First-principles data

When kesterite Ag2ZnGeS4 [I-4] is calculated with PET-OMat-S (machine-learned potential), the E_f is -0.4 eV/atom. Experiment gives Ag2ZnGeS4 (phase not stated) a formation enthalpy of -0.582 eV/atom (298.15 K, from equilibrium with GeS, GeS2 and ZnS, extrapolated from about 500 K, EMF of galvanic cells).

When KLaIn2I6 [R3] is calculated with r²SCAN+D3(BJ) (remark: doubtful: it includes the strain energy of another functional's geometry), the E_f is -1.4 eV/atom.

When Y6ZnAg [I4/mmm] is calculated with HSE06 hybrid DFT, the E_f is -0.1 eV/atom.

We ran vdW-DF2 on WCo2Ni [I4/mmm] and found that its E_f is 0.0 eV/atom.

When TiPt4Al3 [I4/mmm] is calculated with HSE06 hybrid DFT, the E_f is -1.1 eV/atom.

We ran SevenNet-l3i5+D3(BJ) (machine-learned potential) on ZnHgTe2 [P3m1] and found that its E_f is -0.2 eV/atom.

When Ba3NF3 [Pm-3m] is calculated with r²SCAN+D3(BJ), the E_f is -2.9 eV/atom.

When TiIrCuGa [F-43m] is calculated with RPA@r²SCAN, the E_f is -0.5 eV/atom.

We ran HSE06 hybrid DFT on Ba2Sr2Ag [P4/mmm] (remark: doubtful: it includes the strain energy of another functional's geometry) and found that its E_f is -0.1 eV/atom.

When Sn3O2I2 [C2/m] is calculated with r²SCAN+rVV10, the E_f is -0.9 eV/atom.

We ran r²SCAN+rVV10 on La4CuIn3 [Pmm2] and found that its E_f is -0.5 eV/atom.

We ran r2SCAN meta-GGA on IrAu3 [Pm-3m] and found that its E_f is 0.4 eV/atom.